- InAl2Sn3Ba6 (No. 8): vdW-DF (remark: doubtful: it includes the strain energy of another functional's geometry) energy of mixing from Ba2SnAl and Ba2SnIn in the R3m structure 0.907 meV/atom